Calculated properties

With HSE, we obtain for a nearest-neighbor C_O–V_O pair in monoclinic HfO2 in P21/c (charge +1, spin 1/2, on the O site with 4 Hf at a mean 2.20 Å and the O site with 3 Hf at a mean 2.08 Å, about C1 symmetry, nucleus: O with 4 Hf at 2.13 to 2.31 Å, 2.65 Å from the atom with the most spin) (remark: this charge is never the stable one) a principal component of A(¹⁷O) with the smallest absolute value of -20.0 MHz, an intermediate-magnitude principal value of the ¹⁷O hyperfine tensor of -20.4 MHz, a largest-magnitude principal value of the ¹⁷O hyperfine tensor of -52.5 MHz and a core-polarization contribution to the ¹⁷O isotropic hyperfine coupling constant of 8.64 MHz.